Simulation summary

cubic aluminum in Fm3̄m, no. 225, (111) cleavage with Ta replacing Al atoms at the fracture plane, 3.63 Ta per nm² or 1 per 4 primitive cells of the plane, neutral cell, cut between atomic planes 2.30 Å apart by RPBE on rescaled r2SCAN geometries (remark: not checked against measurements) -> relaxed W_sep (total for the two surfaces) 1.764 J m⁻²